Calculated properties

Pb substituting for Sb in Zr5Sb3As [P63/mcm] (1 in 12) was studied in optPBE-vdW, where its near-Fermi-level density of states (DOS, window half-width ≈ 0.4 eV) equals 0.566 states/eV per atom.
Within DFT (PBEsol), Pb substituting for Ga (8-fold site) in La2Pt4PdGa3 [C222] (1 in 9) is found to have a near-Fermi-level density of states (DOS, window half-width ≈ 0.4 eV) of 0.470 states/eV per atom.
Within r2SCAN+SOC, Ca2VIr3 [P63/mmc] is found to have a near-Fermi-level density of states (DOS, window half-width ≈ 0.4 eV) of 0.730 states/eV per atom.
La5AgPb3 [P63/mcm] was studied in HSEsol, where its near-Fermi-level density of states (DOS, window half-width ≈ 0.4 eV) equals 0.725 states/eV per atom.
Within HSE06 hybrid DFT, BaFe2Al9 [P6/mmm] is found to have a near-Fermi-level density of states (DOS, window half-width ≈ 0.4 eV) of 0.456 states/eV per atom.
Within BEEF-vdW, a bismuth-on-selenium substitution in NbW$_3$S$_6$Se$_2$ [Imm2] (1 of 4 replaced) is found to have a near-Fermi-level density of states (DOS, window half-width ≈ 0.4 eV) of 0.374 states/eV per atom.
Within r2SCAN+SOC, a neutral niobium vacancy (site 1 of 4) in TiNb$_4$TaC$_6$ [P1] (36 atoms per supercell) is found to have a near-Fermi-level density of states (DOS, window half-width ≈ 0.4 eV) of 0.288 states/eV per atom.
A neutral interstitial carbon atom in Ba$_8$Sr$_6$Ir [R$\bar{3}$] (30 atoms per supercell) was studied in HSE06 hybrid DFT, where its near-Fermi-level density of states (DOS, window half-width ≈ 0.4 eV) equals 0.944 states/eV per atom.
A neutral barium vacancy (site 1 of 2) in Ba$_3$ScTi$_2$O$_9$ [P$\bar{3}$m1] (30 atoms per supercell) was studied in SOGGA (remark: doubtful: a missing or small moment may come from starting with too little spin, or none), where its near-Fermi-level density of states (DOS, window half-width ≈ 0.4 eV) equals 0.679 states/eV per atom, its cell spin magnetic moment equals 0.000 Bohr magnetons and its largest local magnetic moment (spin contribution) equals 0.000 Bohr magnetons.
Within HSE06 hybrid DFT, a niobium-on-zirconium substitution in Zr$_2$V$_3$W [R$\bar{3}$m] (25% Nb doping) is found to have a near-Fermi-level density of states (DOS, window half-width ≈ 0.4 eV) of 1.053 states/eV per atom.
Sb substituting for Te in ZrTe2 [C2/m] (1 in 24) was studied in HISS, where its near-Fermi-level density of states (DOS, window half-width ≈ 0.4 eV) equals 0.139 states/eV per atom.
Within DFT-LDA, Fe3Al2Si [P63/mmc] is found to have a near-Fermi-level density of states (DOS, window half-width ≈ 0.4 eV) of 0.761 states/eV per atom, an electron spin polarization in an energy window around E$_F$ of -21.43 % and a largest local magnetic moment (spin contribution) of 1.302 Bohr magnetons.
A neutral tungsten vacancy (site 1 of 3) in TaNb$_2$W$_3$C$_3$ [P3m1] (36 atoms per supercell) was studied in SG4, where its near-Fermi-level density of states (DOS, window half-width ≈ 0.4 eV) equals 0.399 states/eV per atom.
Neutral zirconium on the tantalum site in ordered Zr$_{0.5}$Ti$_{0.5}$TaSi$_4$ [Amm2] (36 atoms per supercell) was studied in r2SCAN+SOC, where its near-Fermi-level density of states (DOS, window half-width ≈ 0.4 eV) equals 0.370 states/eV per atom.
Within BLYP, a lead-on-aluminum substitution in Ni$_4$Al [C2/m] (1 of 6 replaced) is found to have a near-Fermi-level density of states (DOS, window half-width ≈ 0.4 eV) of 1.300 states/eV per atom.
Sc$_2$Co$_3$Si [P6$_3$/mmc] was studied in r2SCAN meta-GGA, where its near-Fermi-level density of states (DOS, window half-width ≈ 0.4 eV) equals 0.923 states/eV per atom.
A neutral arsenic vacancy in SrRh$_6$GeAs$_3$ [P$\bar{6}$m2] (33 atoms per supercell) was studied in HSE06 hybrid DFT, where its near-Fermi-level density of states (DOS, window half-width ≈ 0.4 eV) equals 0.342 states/eV per atom.
Ba$_4$PdCuZn$_2$ [P$\bar{6}$m2] was studied in HISS, where its near-Fermi-level density of states (DOS, window half-width ≈ 0.4 eV) equals 0.734 states/eV per atom.
A neutral titanium vacancy (site 1 of 2) in Zr$_2$Ti$_2$CrN$_5$ [R3m] (40 atoms per supercell) was studied in r2SCAN+rVV10, where its near-Fermi-level density of states (DOS, window half-width ≈ 0.4 eV) equals 0.292 states/eV per atom, its electron spin polarization in an energy window around E$_F$ equals -5.66 %, its cell spin magnetic moment equals 10.38 Bohr magnetons and its largest local magnetic moment (spin contribution) equals 2.479 Bohr magnetons.
Within SOGGA11, BaGaGe [P6$_3$/mmc] is found to have a near-Fermi-level density of states (DOS, window half-width ≈ 0.4 eV) of 0.444 states/eV per atom.
RhNi$_3$Se$_8$ [P$\bar{3}$m1] was studied in rVV10, where its near-Fermi-level density of states (DOS, window half-width ≈ 0.4 eV) equals 0.462 states/eV per atom.
Within optB88-vdW, Mn2CoNi3Au2N [Fmm2] is found to have a near-Fermi-level density of states (DOS, window half-width ≈ 0.4 eV) of 0.743 states/eV per atom, an electron spin polarization in an energy window around E$_F$ of -16.04 % and a largest local magnetic moment (spin contribution) of 3.104 Bohr magnetons.
Within HSE06 hybrid DFT, a gold-on-tantalum substitution in C40 TaSi$_2$ [P6$_4$22] (16.7% Au doping) is found to have a near-Fermi-level density of states (DOS, window half-width ≈ 0.4 eV) of 0.236 states/eV per atom.
PtPdSi [Pm] was studied in r2SCAN meta-GGA, where its near-Fermi-level density of states (DOS, window half-width ≈ 0.4 eV) equals 0.208 states/eV per atom.